We ran GAM on a (10-10) slab of Mg3Rh2NiIn3 in P-62m (19.6 Å film) and found that its work function φ is 3.99 eV.
We ran r2SCAN meta-GGA on a (11-20) slab of Ti6GaC in R-3 (7.7 Å film) and found that its work function φ is 3.55 eV.
We ran HSE06 hybrid DFT on a (11-20) slab of Fe2CoNi in R3m (3.7 Å film) and found that its work function φ is 3.90 eV.
When a (100) slab of PdGaAl in I4mm (8.3 Å film) is calculated with r2SCAN meta-GGA, the work function φ is 4.70 eV.